Computed values

1. Nb on an InGaP2(110) substrate: r2SCAN with HSE06 band edges (remark: this method failed a lab check: a barrier's change between two contacts on one III–V crystal; this method failed a lab check: a barrier's change between two nitrides or other such compounds on Si or Ge) Schottky barrier Φn 0.858 eV, Schottky barrier Φp 0.876 eV
2. Bi(0001) on top of KCl(001): r2SCAN+rVV10 with HSE06 band edges Schottky barrier Φn 3.14 eV